DFT results

Within DD-PBE0 on HSE06 geometries, Ga on Ti's site in rutile TiO2 in P42/mnm (charge +1, spin 1, about Cs symmetry, nucleus: Ti with 6 O at 1.83 to 2.13 Å, 2.12 Å from the atom with the most spin) is found to have a ⁴⁷Ti Fermi contact term a$_{iso}$ of 2.85 MHz, a dipolar hyperfine constant T for ⁴⁷Ti (A∥ = a$_{iso}$ + 2T) of -0.07 MHz, a quadrupole coupling constant eQV_zz/h for titanium-47 of 15.9 MHz and a site spin magnetisation (Voronoi-cell integration) of -0.036 electrons.